[optB88-vdW] Sc2TiMgN (scandium titanium magnesium nitride) (P4/mmm): DOS within ~0.4 eV of EF = 0.818 states/eV per atom
[DFT (LDA)] LaC2 (lanthanum carbide) (Fmmm): DOS within ~0.4 eV of EF = 0.350 states/eV per atom
[TM] Ti3AlC2 (P63/mmc): DOS within ~0.4 eV of EF = 0.317 states/eV per atom
[vdW-DF-cx] LaPtAs (lanthanum platinum arsenide) (Cmcm): DOS within ~0.4 eV of EF = 0.386 states/eV per atom
[r²SCAN+rVV10] Sn4SeTe7 (Cm): DOS within ~0.4 eV of EF = 0.342 states/eV per atom
[AM05] HfPt2Ni (P4/mmm): DOS within ~0.4 eV of EF = 0.271 states/eV per atom
[AM05] ZrPt6Si4 (zirconium platinum silicide) (P-6m2), on the lattice of ZrNi6Si4 (remark: doubtful: the average over energy may be far from the value at the Fermi level itself, and can even change the other way): DOS within ~0.4 eV of EF = 0.333 states/eV per atom
[r²SCAN+rVV10+SOC] SrZnInCdGa (C2): DOS within ~0.4 eV of EF = 0.388 states/eV per atom, ΔE_mix vs. Imm2 SrZnInGa2 and Imm2 SrZnInCd2 = 36.07 meV atom⁻¹